First-principles data

Sn2Rh7Sr3 [R-3m] by DFT-r2SCAN => absorption of a small sphere in water (400 to 700 nm) 20 μm²/μm³, absorption of a small sphere in water (700 to 1350 nm) 4.1 μm²/μm³
Ga8Mg3Sr3 [Immm] by DFT-r2SCAN => absorption of a small sphere in water (400 to 700 nm) 11 μm²/μm³, absorption of a small sphere in water (700 to 1350 nm) 4.6 μm²/μm³
Mg3Cu8Sn [R3m] by DFT-r2SCAN => absorption of a small sphere in water (400 to 700 nm) 17 μm²/μm³, absorption of a small sphere in water (700 to 1350 nm) 4.4 μm²/μm³
Co3Fe3Si2 [R3m] by DFT-r2SCAN => absorption of a small sphere in water (400 to 700 nm) 13 μm²/μm³, absorption of a small sphere in water (700 to 1350 nm) 6.9 μm²/μm³
Ga4Rh4Ca3 [I-43m] by DFT-r2SCAN => absorption of a small sphere in water (400 to 700 nm) 24 μm²/μm³, absorption of a small sphere in water (700 to 1350 nm) 6.0 μm²/μm³
Ag2Rb2CsCl7 [I4/mmm] by r2SCAN+rVV10 => absorption of a small sphere in water (400 to 700 nm) 8.4 μm²/μm³, absorption of a small sphere in water (700 to 1350 nm) 38 μm²/μm³
Rh4B3 [R-3m] by DFT-r2SCAN => absorption of a small sphere in water (400 to 700 nm) 14 μm²/μm³, absorption of a small sphere in water (700 to 1350 nm) 4.6 μm²/μm³
CuPd5Se8 [F-43m] by DFT-r2SCAN => absorption of a small sphere in water (400 to 700 nm) 20 μm²/μm³, absorption of a small sphere in water (700 to 1350 nm) 4.5 μm²/μm³
AlTa3C2 MAX phase by DFT-r2SCAN => absorption of a small sphere in water (400 to 700 nm) 10 μm²/μm³, absorption of a small sphere in water (700 to 1350 nm) 3.1 μm²/μm³
Au3Y2Si2 [C2/m] by DFT-r2SCAN => absorption of a small sphere in water (400 to 700 nm) 13 μm²/μm³, absorption of a small sphere in water (700 to 1350 nm) 4.1 μm²/μm³
Cu4Pt3 [Imm2] by DFT-r2SCAN => absorption of a small sphere in water (400 to 700 nm) 17 μm²/μm³, absorption of a small sphere in water (700 to 1350 nm) 3.5 μm²/μm³
Mg14AlSb [P-6m2] by DFT-r2SCAN => absorption of a small sphere in water (400 to 700 nm) 6.3 μm²/μm³, absorption of a small sphere in water (700 to 1350 nm) 1.7 μm²/μm³